ternary skutterudite Rh2Ge3S3 (R-3) was studied in G₀W₀@r2SCAN (with r2SCAN's spin-orbit coupling added), where its theoretical Eg^dir (G0W0+SOC) equals 1.43 eV and its theoretical energy of the minimum direct gap above Eg in G₀W₀ with SO coupling equals 0.26 eV.

CsPI3 (P21/c) was studied in G₀W₀@r2SCAN (with r2SCAN's spin-orbit coupling added), where its theoretical Eg^dir (G0W0+SOC) equals 3.29 eV and its theoretical energy of the minimum direct gap above Eg in G₀W₀ with SO coupling equals 0.15 eV.

Within G₀W₀@r2SCAN (with r2SCAN's spin-orbit coupling added), Cd4Te6O13Cl6 (P-1) is found to have a theoretical Eg^dir (G0W0+SOC) of 5.22 eV and a theoretical energy of the minimum direct gap above Eg in G₀W₀ with SO coupling of 0.07 eV.

Bi2O2(SO3) (P1) was studied in G₀W₀@r2SCAN (with r2SCAN's spin-orbit coupling added), where its theoretical Eg^dir (G0W0+SOC) equals 3.82 eV and its theoretical energy of the minimum direct gap above Eg in G₀W₀ with SO coupling equals 0.67 eV.

Within G₀W₀@r2SCAN (with r2SCAN's spin-orbit coupling added), tetragonal strontium stannate (I4/mcm) is found to have a theoretical Eg^dir (G0W0+SOC) of 4.17 eV and a theoretical energy of the minimum direct gap above Eg in G₀W₀ with SO coupling of 0.04 eV.

SiS (Cmc21) was studied in G₀W₀@r2SCAN, where its theoretical Eg^dir (G0W0+SOC) equals 1.26 eV and its theoretical energy of the minimum direct gap above Eg in G₀W₀ with SO coupling equals 0.10 eV.

Within G₀W₀@r2SCAN, hexagonal magnesium boron nitride is found to have a theoretical Eg^dir (G0W0+SOC) of 3.29 eV and a theoretical energy of the minimum direct gap above Eg in G₀W₀ with SO coupling of 0.00 eV.

Within G₀W₀@r2SCAN (with r2SCAN's spin-orbit coupling added), orthorhombic barium indate is found to have a theoretical Eg^dir (G0W0+SOC) of 2.59 eV and a theoretical energy of the minimum direct gap above Eg in G₀W₀ with SO coupling of 0.00 eV.

Pb4Bi2S7 (Cmcm) was studied in G₀W₀@r2SCAN (with r2SCAN's spin-orbit coupling added), where its theoretical Eg^dir (G0W0+SOC) equals 0.53 eV and its theoretical energy of the minimum direct gap above Eg in G₀W₀ with SO coupling equals 0.00 eV.

NaBa4B3N6 (Im-3m) was studied in G₀W₀@r2SCAN (with r2SCAN's spin-orbit coupling added), where its theoretical Eg^dir (G0W0+SOC) equals 4.39 eV and its theoretical energy of the minimum direct gap above Eg in G₀W₀ with SO coupling equals 0.65 eV.

Within G₀W₀@r2SCAN (with r2SCAN's spin-orbit coupling added), Sr5Nb4O15 (P-3c1) is found to have a theoretical Eg^dir (G0W0+SOC) of 4.78 eV and a theoretical energy of the minimum direct gap above Eg in G₀W₀ with SO coupling of 0.03 eV.

AgTaWO6 (Ima2) was studied in G₀W₀@r2SCAN (with r2SCAN's spin-orbit coupling added), where its theoretical Eg^dir (G0W0+SOC) equals 4.49 eV and its theoretical energy of the minimum direct gap above Eg in G₀W₀ with SO coupling equals 0.41 eV.

Within G₀W₀@r2SCAN (with r2SCAN's spin-orbit coupling added), BeCdSi2P4 (I-4) is found to have a theoretical Eg^dir (G0W0+SOC) of 2.23 eV and a theoretical energy of the minimum direct gap above Eg in G₀W₀ with SO coupling of 0.00 eV.

Sc2Se2S (C2/m) was studied in G₀W₀@r2SCAN (with r2SCAN's spin-orbit coupling added), where its theoretical Eg^dir (G0W0+SOC) equals 2.76 eV and its theoretical energy of the minimum direct gap above Eg in G₀W₀ with SO coupling equals 0.89 eV.

Ag2BeGeSe4 (I-42m) was studied in G₀W₀@r2SCAN (with r2SCAN's spin-orbit coupling added), where its theoretical Eg^dir (G0W0+SOC) equals 0.85 eV and its theoretical energy of the minimum direct gap above Eg in G₀W₀ with SO coupling equals 0.00 eV.

Ba3In2O6 (I4/mmm) was studied in G₀W₀@r2SCAN (with r2SCAN's spin-orbit coupling added), where its theoretical Eg^dir (G0W0+SOC) equals 3.11 eV and its theoretical energy of the minimum direct gap above Eg in G₀W₀ with SO coupling equals 0.62 eV.

ZnBe2Se3 (Fdd2) was studied in G₀W₀@r2SCAN (with r2SCAN's spin-orbit coupling added), where its theoretical Eg^dir (G0W0+SOC) equals 4.02 eV and its theoretical energy of the minimum direct gap above Eg in G₀W₀ with SO coupling equals 0.00 eV.

Within G₀W₀@r2SCAN (with r2SCAN's spin-orbit coupling added), ordered KTe0.5Se1.5 (P21/c) is found to have a theoretical Eg^dir (G0W0+SOC) of 3.37 eV and a theoretical energy of the minimum direct gap above Eg in G₀W₀ with SO coupling of 0.07 eV.

Within G₀W₀@r2SCAN (with r2SCAN's spin-orbit coupling added), ZnAl2GeN4 (Pmn21) is found to have a theoretical Eg^dir (G0W0+SOC) of 4.87 eV and a theoretical energy of the minimum direct gap above Eg in G₀W₀ with SO coupling of 0.00 eV.

Within G₀W₀@r2SCAN (with r2SCAN's spin-orbit coupling added), RbAuS3 (C2/c) is found to have a theoretical Eg^dir (G0W0+SOC) of 3.50 eV and a theoretical energy of the minimum direct gap above Eg in G₀W₀ with SO coupling of 0.20 eV.

CdAl3Sb3Te (R3m) was studied in G₀W₀@r2SCAN (with r2SCAN's spin-orbit coupling added), where its theoretical Eg^dir (G0W0+SOC) equals 1.92 eV and its theoretical energy of the minimum direct gap above Eg in G₀W₀ with SO coupling equals 0.00 eV.

Within G₀W₀@r2SCAN (with r2SCAN's spin-orbit coupling added), palladium sulfite (P21/m) is found to have a theoretical Eg^dir (G0W0+SOC) of 3.09 eV and a theoretical energy of the minimum direct gap above Eg in G₀W₀ with SO coupling of 0.22 eV.

Ag2ZnSiTe4 (I-4) was studied in G₀W₀@r2SCAN (with r2SCAN's spin-orbit coupling added), where its theoretical Eg^dir (G0W0+SOC) equals 1.51 eV and its theoretical energy of the minimum direct gap above Eg in G₀W₀ with SO coupling equals 0.00 eV.

Ga2MoO6 (P42/mnm) was studied in G₀W₀@r2SCAN (with r2SCAN's spin-orbit coupling added), where its theoretical Eg^dir (G0W0+SOC) equals 2.03 eV and its theoretical energy of the minimum direct gap above Eg in G₀W₀ with SO coupling equals 0.00 eV.